The band of the O-H stretch of weakly hydrogen-bonded OH bonded to Si (one mode per cell) at the reacting site after the step O-SiMe3* + Sn(NMe2)4 → O-Sn(NMe2)3* + SiMe3(NMe2) (earlier: SiMe3(NMe2) binds at O-H and loses NMe2 as HNMe2) on low-cristobalite SiO2(101) (single-silanol coverage: 4.9 nm⁻²) (1.6 nm² surface cell) was studied in r²SCAN+rVV10 (remark: such values missed their lab check in r2SCAN+rVV10; the product may have lower forms; rough for a hydrogen-bonded group), where its fundamental frequency in the Morse oscillator model equals 3504 cm⁻¹.
The band of the symmetric N-H stretch of weakly hydrogen-bonded NH2 bonded to Si (5 modes per cell) at the reacting site before the step N-MoF5* + NH3 → N-MoF4(NH2)* + HF (earlier: MoF6 binds at N-H and loses F as HF; one surface proton had also moved) on β-Si3N4(0001) functionalized with NH2 at 6.0/nm² and NH at 6.0/nm² (1.5 nm² surface cell) was studied in r²SCAN+rVV10 (remark: such values missed their lab check in r2SCAN+rVV10; rough for a hydrogen-bonded group), where its fundamental frequency in the Morse oscillator model equals 3357 cm⁻¹.
The band of the free S-H stretch of hydrogen-bonded SH2 bonded to Zn (one mode per cell) at the reacting site after the step S-H* + HfCl4 → S-HfCl3* + HCl on zinc-blende ZnS(110) with 1 ML of H2S (one per surface Zn), one-third dissociated into SH and H (1.2 nm² surface cell) was studied in r²SCAN+rVV10 (remark: the product may have lower forms; rough for a hydrogen-bonded group), where its fundamental frequency in the Morse oscillator model equals 2504 cm⁻¹.
Within r²SCAN+rVV10, the band of the O-H stretch of hydrogen-bonded OH bonded to two Al and Ti (the higher in wavenumber of 2 such; one mode per cell) at the reacting site after the step O-SiMe3* + TiCl4 → O-TiCl3* + SiMe3Cl (earlier: SiMe3(NMe2) binds at O-H and loses NMe2 as HNMe2) on α-Al2O3(0001) (hydroxylated, bridging OH: 15.3 nm⁻²) (1.4 nm² surface cell) (remark: such values missed their lab check in r2SCAN+rVV10; the product may have lower forms; rough for a hydrogen-bonded group) is found to have a fundamental frequency in the Morse oscillator model of 3283 cm⁻¹.
The band of the O-H stretch of weakly hydrogen-bonded OH bonded to two Zn (one mode per cell) at the reacting site after the step O-H* + SiH3(NiPr2) → O-SiH3* + HNiPr2 on amorphous InGaZnO4 with 6.9 OH per nm² (1.2 nm² cell) was studied in r²SCAN+rVV10 (remark: such values missed their lab check in r2SCAN+rVV10; one small patch, and a learned potential made the glass; the product may have lower forms; rough for a hydrogen-bonded group), where its fundamental frequency in the Morse oscillator model equals 3497 cm⁻¹.